Calculated properties

With r2SCAN, we obtain for CuSrLiF$_{6}$ (space group P312) a net magnetization of 0.22 μ_B/atom.